Simulation summary

crystal, case, theory, remark, "log10 of the net rate per site in s⁻¹ at 250 °C, ignoring competing reactions", "log10 of the net rate per site in s⁻¹ at 400 °C, ignoring competing reactions", "log10 of the net rate per site in s⁻¹ at 550 °C, ignoring competing reactions"
"SiOCH model surface of methylated a-SiO2 (2.8 Si-CH3/nm², 1.4 OH/nm²)", "reaction O-H* + MoO2Cl2 → O-MoO2Cl* + HCl at a full inhibitor layer of acetylacetone (enol) (bound by Hacac + OH* → C5H7O2* + H2O; 0.7 per nm²), A = 1.45 nm², P = 10 Pa", transition-state theory on optB88-vdW//r²SCAN+rVV10, not checked against measurements; one patch of a glass that a learned potential made; the slab may have a lower form; with estimated vibrations, -13.5, -10.6, -8.6